Computed values

With DFT-PBEsol, we obtain for the band of the O-H stretch of OH bonded to Si (one mode per cell) at the reacting site before the step Mg-O-H* + HfCl4 → Mg-O-HfCl3* + HCl (earlier: MgCp2 binds at O-H and loses Cp as CpH, then H2O replaces the grafted group's Cp with OH, releasing CpH) on low-cristobalite SiO2(101) (single-silanol coverage: 4.9 nm⁻²) (A_cell = 1.6 nm²) (remark: not checked against measurements; other bonds also changed, which the equation doesn't show; rough, from few k-points) an IIR per cell (in-plane, x + y) of 310 km/mol.